Computed values

formula	space group	functional	result
Ba11Ta6S26	P1	HSE06	theoretical band-gap energy 1.4 eV
Sr2AgIrO6	P-1	r2SCAN	shortest Ir–O distance 1.90 angstrom; shortest Ag–O distance 2.13 angstrom; shortest Sr–O distance 2.45 angstrom
Ca2Ag5Zn5	Pmmm	r2SCAN	ħω_p 6.41 eV; √⟨v_F²⟩ 8.50 ×10⁵ m/s; product of electrical resistivity ρ and carrier mean free path λ 11.0 ×10⁻¹⁶ Ω m²; minimum plasma frequency 5.60 eV; largest intraband plasma frequency 7.24 eV; ρλ product along the best axis 9.22 ×10⁻¹⁶ Ω m²
ordered Sc0.5Al0.5N	Pmc21	r2SCAN	electron effective mass m_n* (density of states) 2.8 mₑ; effective DOS N_c (T = 300 K) 1.2e+20 cm⁻³; ΔE to next CB 0.14 eV; m_h 1.3 mₑ; valence-band density-of-states effective mass 1.5 mₑ; VB effective density of states at 300 K 4.5e+19 cm⁻³